compound; space group; case; method; remark; result
CsNa2As; No. 160; -; PBEsol; -; "DOS within ~0.2 eV of EF 0.251 states/eV per atom; mean magnitude of the group velocity on the Fermi surface 1.272 10⁵ m/s; energy per atom referenced to the Pmmn structure 28.43 meV atom⁻¹"
uranium nitride chloride (UNCl); No. 129; uniaxially strained by +2% along [001]; r2SCAN; doubtful; "DOS within ~0.2 eV of EF 0.503 states/eV per atom; spin polarisation near the Fermi level 100 %"
Ni2CuIn2; No. 164; (0001) in-plane biaxial strain of -3%; PBEsol; -; "DOS within ~0.2 eV of EF 0.572 states/eV per atom; total energy per atom referenced to zero strain 20.05 meV atom⁻¹; average in-plane normal stress (+ tensile, − compressive) -6.480 GPa"
Mg3Y4Ga; No. 123; (001) in-plane biaxial strain of +4.5%; r2SCAN; -; "DOS within ~0.2 eV of EF 0.931 states/eV per atom; total energy per atom referenced to zero strain 21.00 meV atom⁻¹; average in-plane normal stress (+ tensile, − compressive) 2.783 GPa"